Computed values

r²SCAN + spin-orbit coupling gives hole carriers in monoclinic BaSr(CO3)2 (C2/c) a thermopower S with 1e+18 carriers/cm³ at 900 K of 776 uV/K, a thermopower S with 1e+19 carriers/cm³ at 900 K of 577 uV/K, a thermopower S with 1e+20 carriers/cm³ at 900 K of 379 uV/K and a thermopower S with 1e+21 carriers/cm³ at 900 K of 181 uV/K.
HSE06 + spin-orbit coupling gives hole carriers in monoclinic Y(SeO3)F (P2_1/c) a thermopower S with 1e+18 carriers/cm³ at 900 K of 803 uV/K, a thermopower S with 1e+19 carriers/cm³ at 900 K of 604 uV/K, a thermopower S with 1e+20 carriers/cm³ at 900 K of 406 uV/K and a thermopower S with 1e+21 carriers/cm³ at 900 K of 206 uV/K.
HSE06 + spin-orbit coupling gives electron carriers in orthorhombic Sr4RhTaO8 (Cmmm) a thermopower S with 1e+18 carriers/cm³ at 900 K of -613 uV/K, a thermopower S with 1e+19 carriers/cm³ at 900 K of -415 uV/K, a thermopower S with 1e+20 carriers/cm³ at 900 K of -220 uV/K and a thermopower S with 1e+21 carriers/cm³ at 900 K of -86 uV/K.
r²SCAN + spin-orbit coupling predicts that electrons in TlSb4F13 (I-4) has a thermopower S with 1e+18 carriers/cm³ at 900 K of -734 uV/K, a thermopower S with 1e+19 carriers/cm³ at 900 K of -536 uV/K, a thermopower S with 1e+20 carriers/cm³ at 900 K of -340 uV/K and a thermopower S with 1e+21 carriers/cm³ at 900 K of -159 uV/K.
HSE06 + spin-orbit coupling predicts that electrons in AgCuHgSiS4 (I-4) has a thermopower S with 1e+18 carriers/cm³ at 900 K of -455 uV/K, a thermopower S with 1e+19 carriers/cm³ at 900 K of -264 uV/K and a thermopower S with 1e+20 carriers/cm³ at 900 K of -125 uV/K.
HSE06 + spin-orbit coupling gives electrons in Ag2PbO2 (C2/c) a thermopower S with 1e+18 carriers/cm³ at 900 K of -573 uV/K, a thermopower S with 1e+19 carriers/cm³ at 900 K of -376 uV/K, a thermopower S with 1e+20 carriers/cm³ at 900 K of -193 uV/K and a thermopower S with 1e+21 carriers/cm³ at 900 K of -91 uV/K.
r²SCAN + spin-orbit coupling predicts that holes in PbC4NH5S2 (P-1) has a thermopower S with 1e+18 carriers/cm³ at 900 K of 715 uV/K, a thermopower S with 1e+19 carriers/cm³ at 900 K of 517 uV/K, a thermopower S with 1e+20 carriers/cm³ at 900 K of 319 uV/K and a thermopower S with 1e+21 carriers/cm³ at 900 K of 122 uV/K.
r²SCAN + spin-orbit coupling gives electron carriers in tetragonal Ba3SnO5 (I4/mcm) a thermopower S with 1e+18 carriers/cm³ at 900 K of -544 uV/K, a thermopower S with 1e+19 carriers/cm³ at 900 K of -347 uV/K and a thermopower S with 1e+20 carriers/cm³ at 900 K of -165 uV/K.
HSE06 + spin-orbit coupling predicts that holes in MgZr2O5 (Cmcm) has a thermopower S with 1e+18 carriers/cm³ at 900 K of 831 uV/K, a thermopower S with 1e+19 carriers/cm³ at 900 K of 633 uV/K, a thermopower S with 1e+20 carriers/cm³ at 900 K of 435 uV/K and a thermopower S with 1e+21 carriers/cm³ at 900 K of 243 uV/K.
r²SCAN + spin-orbit coupling predicts that hole carriers in colquiriite-type LiCaGaF6 (remark: The holes are so heavy that they may hop rather than move in bands, which the calculation assumes) has a thermopower S with 1e+18 carriers/cm³ at 900 K of 987 uV/K, a thermopower S with 1e+19 carriers/cm³ at 900 K of 788 uV/K, a thermopower S with 1e+20 carriers/cm³ at 900 K of 590 uV/K and a thermopower S with 1e+21 carriers/cm³ at 900 K of 392 uV/K.
HSE06 + spin-orbit coupling gives electron carriers in cubic antiperovskite Ca3PN a thermopower S with 1e+18 carriers/cm³ at 900 K of -586 uV/K, a thermopower S with 1e+19 carriers/cm³ at 900 K of -389 uV/K, a thermopower S with 1e+20 carriers/cm³ at 900 K of -202 uV/K and a thermopower S with 1e+21 carriers/cm³ at 900 K of -70 uV/K.
r²SCAN + spin-orbit coupling gives holes in Cu2ZrTeSeS (C2/m) (remark: The undoped crystal's own electrons and holes change the coefficient by 10 μV/K or more up to 10¹⁹ per cm³ at 600 K and up to 10¹⁹ at 900 K, and the second set's often at heavier doping and lower temperature too. Those values hang on the gap, and on giving electrons and holes the same relaxation time. r2SCAN usually makes a gap too narrow. HSE06 gives these bands a gap of 0.70 eV) a thermopower S with 1e+18 carriers/cm³ at 900 K of 130 uV/K, a thermopower S with 1e+19 carriers/cm³ at 900 K of 172 uV/K, a thermopower S with 1e+20 carriers/cm³ at 900 K of 149 uV/K and a thermopower S with 1e+21 carriers/cm³ at 900 K of 53 uV/K.
HSE06 + spin-orbit coupling gives electron carriers in orthorhombic La3BiO7 (Cmcm) a thermopower S with 1e+18 carriers/cm³ at 900 K of -603 uV/K, a thermopower S with 1e+19 carriers/cm³ at 900 K of -405 uV/K, a thermopower S with 1e+20 carriers/cm³ at 900 K of -216 uV/K and a thermopower S with 1e+21 carriers/cm³ at 900 K of -70 uV/K.
r²SCAN + spin-orbit coupling gives electron carriers in monoclinic LaY3O6 (C2) a thermopower S with 1e+18 carriers/cm³ at 900 K of -575 uV/K, a thermopower S with 1e+19 carriers/cm³ at 900 K of -378 uV/K, a thermopower S with 1e+20 carriers/cm³ at 900 K of -189 uV/K and a thermopower S with 1e+21 carriers/cm³ at 900 K of -29 uV/K.
HSE06 + spin-orbit coupling predicts that electron carriers in rhombohedral BiCuP2Se6 (R-3) has a thermopower S with 1e+18 carriers/cm³ at 900 K of -662 uV/K, a thermopower S with 1e+19 carriers/cm³ at 900 K of -464 uV/K, a thermopower S with 1e+20 carriers/cm³ at 900 K of -270 uV/K and a thermopower S with 1e+21 carriers/cm³ at 900 K of -81 uV/K.
r²SCAN + spin-orbit coupling gives hole carriers in orthorhombic YMgScS4 (Imma) a thermopower S with 1e+18 carriers/cm³ at 900 K of 755 uV/K, a thermopower S with 1e+19 carriers/cm³ at 900 K of 557 uV/K, a thermopower S with 1e+20 carriers/cm³ at 900 K of 361 uV/K and a thermopower S with 1e+21 carriers/cm³ at 900 K of 177 uV/K.